Simulation summary

DFT-r2SCAN run on HfO2 in the monoclinic P21/c phase with cation-site fractions of 6.25% La and 6.25% Al and a compensating O-site vacancy fraction of 3.12%, unstressed, disorder represented by a single Hf28La2Al2O62 quasirandom cell (remark: not checked against measurements) finished: shortest lattice parameter of the pseudocubic cell = 5.116 Å, middle pseudocubic lattice parameter = 5.189 Å, longest pseudocubic lattice constant = 5.298 Å
DFT-HSE06 run on a Ga vacancy near the interface of Al2O3 on GaN(0001), 6.1 Å into the GaN from interface 1, the Ga face, (0001), of GaN against Al2O3, at a site bonded to 4 N, Fermi level at the VBM of GaN, against α-Ga (remark: one site in one model; the defect moves or rebonds away from this site; a hybrid's energy for a metal is a doubtful reference; not checked against measurements) finished: formation energy for a defect charge of +4 = 5.21 eV, formation energy for a defect charge of +3 = 5.30 eV, formation energy for a defect charge of +2 = 6.22 eV
DFT-PBEsol run on the hcp Ru(0001) / 3.5 N atoms per nm² / hcp Ru(0001) junction, listed from the bottom up, close-packed rows parallel (remark: the same calculation in r2SCAN missed its lab check; an idealized interface) finished: work of separation at the weakest cut = 4.65 J/m^2
DFT-r2SCAN run on BN (F-43m), interstitial Al (remark: the guest may have taken a host atom's site) finished: Al–N nearest-neighbour bond length for charge +3 = 1.73 Å, Al–N nearest-neighbour bond length for charge +1 = 1.73 Å, Al–N nearest-neighbour bond length for charge 0 = 1.75 Å, Al–N nearest-neighbour bond length for charge -1 = 1.77 Å
ωB97X-D3(BJ) run on product complex of the gas-phase ligand exchange Al(CH3CH(CH3)O)(CH3)2 + AlCl3 → Al(CH3CH(CH3)O)(CH3)Cl + Al(CH3)Cl2, spin singlet finished: interatomic distance R(Al-C) for the bond cleaved during the reaction = 4.38 Å, Mayer bond index of the Al-C bond that the reaction cleaves = 0.00, interatomic distance R(Al-Cl) for the bond cleaved during the reaction = 4.35 Å, Mayer bond index of the Al-Cl bond that the reaction cleaves = 0.00, Al-Cl bond distance (bond that forms during the reaction) = 2.11 Å, Mayer bond order of the Al–Cl bond formed in the reaction = 1.15
DFT-r2SCAN run on As substituting for Si at the Σ5 (310)[001] symmetric tilt grain boundary in diamond-cubic Si, in charge state +1, with 0.94 nm² of boundary area per solute atom (remark: not checked against measurements; no finite-size charge correction) finished: E_seg,min (from a bulk Si substitutional site, negative if bound) = -0.14 eV
rev-vdW-DF2 run on *RhCl(PF3)2 → *Rh(PF3)2 + *Cl over Rh(211) (remark: this method missed its lab check; a bond is so stretched that an adsorbate may be little more than its pieces; it probably has a faster way to split) finished: transition-state energy relative to the adsorbed reactant = 0.08 eV
HSE06-D3(BJ)//r2SCAN+rVV10 run on α-cristobalite SiO2(101) with 4.9 Si-H per nm², reaction Si-H* + HfCl4 → Si-Cl* + HfHCl3, 1.63 nm² cell (remark: not checked against measurements) finished: E(adsorbed products) − E(separated reactants) = 0.40 eV, energy of the separated products relative to the separated reactants = 1.00 eV, E_des of the gaseous product = 0.60 eV
B3LYP-D4/C-PCM run on aqueous cleavage of the Si-O bond of SiH2(OH)-OSiH3 (a cluster model of hydrogen silsesquioxane) by acid hydrolysis with H3O⁺, 3 additional explicit H₂O, etchant at 1 mol L⁻¹, associative reaction path (remark: this method missed its lab check; probably too high, as the hydronium must stay beside the bond) finished: rise in G at 25 °C evaluated between the same two points as the ωB97M-V barrier = 86.0 kJ/mol
r2SCAN+rVV10 run on α-germanium telluride, K interstitial (remark: the guest may have taken a host atom's site; this charge state isn't settled) finished: K–Te nearest-neighbour bond length for charge -1 = 3.19 Å
r2SCAN with a full core hole run on amorphous indium gallium zinc oxide with an atomic ratio of In:Ga:Zn = 2:1:1, mean spectrum of 32 random O atoms, pristine, broadened by 1 eV, energies aligned to the experimental peak of ZnO (remark: such values missed their lab check; a learned potential made the glass) finished: leading-edge position of the O K-edge XAS at σ_abs = 0.25 Mb = 531.66 eV, absorption-weighted mean photon energy ⟨E⟩ at the O K edge from 528 to 548 eV = 538.42 eV, O K-edge XANES peak energy (peak 1 of 2) = 533.6 eV, O K-edge XAS peak position (peak 2 of 2) = 537.8 eV
HSE06 (relaxed in HSE06) run on oxygen interstitial (O_i) in amorphous In-Zn oxide with In:Zn = 1:1, site with a peroxide configuration at q = 0, O–Zn and O–In bonds of 1.96 and 2.13 Å on one O and 1.92 and 2.35 Å on the other, respectively (remark: a learned potential made the glass; not checked against measurements, and a related check on crystals missed; one site in one model; a lower form of another sort isn't counted) finished: effective two-electron correlation energy (U_eff) = -0.65 eV
one-shot HSE06 on r2SCAN+rVV10 orbitals and geometries run on freestanding ZrO2 membrane with (110) faces and 6 cation layers, derived from the tetragonal P42/nmc polymorph, orientation given for a 3.6 × 3.6 × 5.2 Å bulk cell, each surface carrying 4 adsorbed H2O per 26 Å² (remark: not checked against measurements; some molecules are loosely bound and turn easily; sensitive to the arrangement of H) finished: shift in bulk-based ionization potential from the bare-slab value (averaged over both surfaces) = -1.39 eV
transition-state theory on rev-vdW-DF2//r2SCAN+rVV10 run on bare TiN(100), reaction RuCp2 → C10H9Ru* + H* (by C-H scission, on the surface's metal atoms; RuCp2 = bis(cyclopentadienyl)ruthenium) at a full inhibitor layer of butanethiol (bound by BuSH → C4H9S* + ½ H2; 5.6 per nm²), less one molecule per cell,, 1.78 nm² cell, gas at 10 Pa (remark: not checked against measurements; from a constrained structure, not a true saddle; the reference layer relaxed to a lower form; with estimated vibrations) finished: activation energy of the reaction from the adsorbed state, from the local Arrhenius slope at 250 °C = 4.10 eV, decadic logarithm of the rate coefficient in s⁻¹ for reaction out of the adsorbed state at 250 °C = -26.7, log10 of the reaction probability per surface collision at 250 °C = -39.6
PBE0-D3(BJ)//ωB97X-D3(BJ) run on gaseous Zr(NHMe)(OMe)3, name: trimethoxo(methylamido)zirconium (remark: not checked against measurements) finished: ionisation energy (vertical) = 7.97 eV, IP_ad = 7.38 eV
r2SCAN-D4//ωB97X-D3(BJ) run on homogeneous gas reaction WCl6 + CH3 → WCl5 + CH3Cl (abstraction route) (remark: the same calculation in ωB97M-V missed its lab check on activation energies; strong spin-orbit coupling is left out) finished: enthalpy of the doublet transition state relative to the separated reactants at 298 K = -12.5 kJ/mol
RPBE//rev-vdW-DF2 run on PH3(ads) → PH2(ads) + H(ads) on Si-terminated Mo3Si(110) finished: transition-state energy relative to the adsorbed reactant = 0.49 eV, Ea,app (from the gas-phase reactant) = -0.32 eV
DFT-r2SCAN run on amorphous In2O3, O atom (bonded to 3 In; 3.62 Å from the defect) at an O vacancy holding one H (charge -1; as H on metal; the missing O was bonded to 3 In; nearest metals In at 1.8 Å, In at 1.9 Å, In at 2.2 Å, In at 3.5 Å and In at 3.5 Å) (remark: not checked against measurements; a learned potential made the glass; it may ionize in a larger cell; metals trap two of the electrons, and in HSE06 such forms are almost never as stable as charge +1; without the cell's charged background, about 0.2 eV higher per unit of positive charge; with the core hole its sign may differ) finished: O 1s XPS binding energy shift (initial-state approximation) referenced to the mean of all O sites in the defect-free film = -0.07 eV, initial-state contribution to the O 1s binding energy shift, referenced to the same atom with no defect present = 0.01 eV
ωB97M-V//ωB97X-D3(BJ) run on dissociation of SnCl3(OAc) into SnCl2(OAc) and Cl in the gas phase (remark: not checked against measurements) finished: energy required to break the bond at T = 0 K = 3.53 eV
r2SCAN with semicore states run on amorphous indium gallium zinc oxide with an atomic ratio of In:Ga:Zn = 3:2:1, In atom (bonded to 5 O at 2.07 to 2.18 Å) (the lower in coupling of 2 such), sample 1, generated by quenching, no defect introduced (remark: such values missed their lab check, which had only other elements; a learned potential made the glass) finished: QCC C_Q for In-115 = 189 MHz
optB88-vdW//rev-vdW-DF2 run on decomposition of adsorbed BH2OCH(CH2N(CH3)2)(CH3) to adsorbed BHOCH(CH2N(CH3)2)(CH3) and adsorbed H over Ni(111) (remark: the same calculation in rev-vdW-DF2 missed its lab check) finished: transition-state energy relative to the adsorbed reactant = 0.03 eV, Ea,app (from the gas-phase reactant) = -1.69 eV
BEEF-vdW on rev-vdW-DF2 geometries run on bare m-HfO2(-111) surface, ordered monolayer of the phosphonic acid C12H27O3P (R-PO(OH)2 → RPO3H* + H*, R = dodecyl, H* on a surface anion), 2.29 molecules per square nanometre, with 1 in the computational cell (remark: this kind of calculation missed its lab check; such changes were mostly too negative; protons moved, so the layer isn't quite the equation's product) finished: work function shift relative to the uncoated surface, from the vacuum potential step in the absence of band bending = -1.20 eV
PBEsol (partly with r2SCAN force constants) + T-matrix and Boltzmann transport run on c-boron arsenide, H interstitial, [defect] = 1×10²⁰ cm⁻³, q = -1, ignoring scattering from mobile carriers (remark: the same calculation in r2SCAN missed its lab check on dopants that give free carriers; from a small supercell, whose images affect the defect strongly) finished: avg. phonon-defect relaxation rate 1/τ_def (f = 1.5 THz) = 0.26 ns⁻¹, avg. phonon-defect relaxation rate 1/τ_def (f = 2 THz) = 0.90 ns⁻¹, avg. phonon-defect relaxation rate 1/τ_def (f = 3 THz) = 7.3 ns⁻¹, avg. phonon-defect relaxation rate 1/τ_def (f = 4 THz) = 36 ns⁻¹, avg. phonon-defect relaxation rate 1/τ_def (f = 6 THz) = 35 ns⁻¹, avg. phonon-defect relaxation rate 1/τ_def (f = 8 THz) = 32 ns⁻¹
HSE06 + transition-state theory with a kT/h prefactor run on a-HfO2/a-InGaZn4O7 interface with a nearby oxygen vacancy, 6.6 Å into the amorphous InGaZn4O7 from interface 2, total charge +2, reaction: H in the O vacancy + H on a nearby anion → the vacancy + H2 (remark: one path at one site in one model; not checked against measurements) finished: log10(kf/s⁻¹) with zero-point energy correction at 125 °C = -8.0, log10(kf/s⁻¹) with zero-point energy correction at 400 °C = 0.7, log10 of the reverse-reaction rate per second with zero-point vibrational energy correction, 125 °C = 1.6, log10 of the reverse-reaction rate per second with zero-point vibrational energy correction, 400 °C = 6.4